First-principles data

Task: estimate the r²SCAN+rVV10 result for the band of the bend of OH bonded to two Zn (the higher in wavenumber of 2 such; one mode per cell) at the reacting site after the step O-H* + HfCl4 → O-HfCl3* + HCl on amorphous InGaZnO$_{4}$ surface with 6.9 OH groups per nm² (1.2 nm² surface cell) (remark: such values missed their lab check in r2SCAN+rVV10; one small patch, and a learned potential made the glass; the product may have lower forms).
Answer: harmonic frequency 827 cm⁻¹

Task: estimate the r²SCAN on r²SCAN+rVV10 geometries result for the reaction Si-CH3 + CH3OH → Si-OCH3 + CH4 of one molecule with one Si-CH3 bond in amorphous hydrogenated silicon carbide (a-SiC:H) containing 42 at.% hydrogen (Si$_{40}$C$_{44}$H$_{60}$ model) (attack at Si in 4-fold C coordination, breaking a typical 1.86 Å bond to C, which has 3 H and 1 Si nearest neighbors and bond angles of 107°, 113° and 114° with that bond) (remark: barely checked against measurements; the glass is a bond-switching model; probably about 0.2 eV too low, to judge by coupled cluster on molecules).
Answer: energy of the activated complex relative to the free gas and the bare glass 3.23 eV and energy barrier relative to the most stable pre-reaction complex at the bond 2.60 eV

Task: estimate the r²SCAN+rVV10 result for Ir/Ag(111) (single adatom, 1.5% biaxial tensile strain) (remark: the saddle is unconfirmed; functionals disagree on its spin).
Answer: adatom–Ag bond length (shortest) at the lowest-barrier diffusion transition state 2.58 Å, Δz from the clean surface's topmost atom, at the saddle point of the hop with the lowest activation energy 1.83 Å, Bader charge at the transition state for the most favourable hop -0.27 e and abs(μ$_{spin}$) on the adatom (Hirshfeld, easiest-hop saddle) 1.62 μB

Q: What does RPBE//rev-vdW-DF2 give for the reaction Al(iPr-amd)(CH3)* → Al(iPr-amd)* + CH3* on Al/Cu-terminated θ-CuAl2(101) (iPr-amd: N,N'-diisopropylacetamidinate) (remark: this method puts whole depositions too far uphill)?
A: The reaction energy at infinite separation of the adsorbed species is -0.17 eV.

Task: estimate the rev-vdW-DF2 result for the band of the Sn-O stretch of OH bonded to Sn (the higher in wavenumber of 2 such; one mode per cell) at the reacting site before the step Sn-O-H* + HfCl4 → Sn-O-HfCl3* + HCl (earlier: SnCl4 binds at O-H and loses Cl as HCl, then H2O replaces the grafted group's Cl with OH, releasing HCl (three times)) on hydroxylated α-cristobalite SiO$_{2}$(101) (single silanols, 4.9 OH/nm²) (1.6 nm² surface cell).
Answer: ⟨d⟩ of the stretching bonds 1.978 Å

Task: estimate the PBE0-D3(BJ) on r²SCAN+rVV10 geometries result for the reaction Na-O + NH3 → Na-NH2 + H-O of one molecule with one Na-O bond in Na$_{2}$Si$_{2}$O$_{5}$ in the amorphous state (attack at Na in 5-fold O coordination, breaking a typical 2.28 Å bond to O, which has 1 Si and 3 Na nearest neighbors and bond angles of 86°, 99° and 134° with that bond) (remark: not checked against measurements; a learned potential made the glass; other bonds change too; the search is unsure in glasses with a metal; includes a lasting rearrangement of the glass).
Answer: energy of the pre-reaction complex relative to the gas-phase molecule and the bare glass 0.08 eV

Q: What does transition-state theory with Eckart tunneling on PW6B95-D3(BJ)//ωB97X-D3(BJ) give for the gas-phase reaction W(CH$_{3}$)$_{4}$(NH$_{2}$)$_{2}$ + NH$_{3}$ → W(CH$_{3}$)$_{3}$(NH$_{2}$)$_{3}$ + CH$_{4}$ (remark: the same calculation in ωB97M-V missed its lab check on rates)?
A: The log10(k$_{∞}$/cm³ molecule⁻¹ s⁻¹) at 100 °C is -22.8, the log10(k$_{∞}$/cm³ molecule⁻¹ s⁻¹) at 200 °C is -21.1, the log10(k$_{∞}$/cm³ molecule⁻¹ s⁻¹) at 300 °C is -19.9 and the log10(k$_{∞}$/cm³ molecule⁻¹ s⁻¹) at 400 °C is -19.0.

Q: What does RPBE//rev-vdW-DF2 give for SiHCl$_{3}$ adsorbate on the Si-terminated (021) surface of ZrSi$_{2}$ (axis setting c < a < b) (remark: the same calculation in rev-vdW-DF2 missed its lab check)?
A: The E$_{ads}$ (negative if bound) is 0.29 eV and the ΔE$_{f}$ (vs. HCl(g), SiH$_{4}$(g), H$_{2}$(g)) is -1.85 eV.